Compound; Space group; Case; Method; Result
Mg2La2Pd; I4/mmm; +1.5% biaxial strain in the (001) plane; DFT-PBEsol; "energy relative to the unstrained cell 2.055 meV/atom; mean in-plane stress, positive in tension 0.762 GPa"
tetragonal SnSi₃; P4̄m2; -1.5% strain applied along the [100] axis; SCAN; "energy relative to the unstrained cell 2.394 meV/atom; uniaxial stress, positive in tension -2.180 GPa"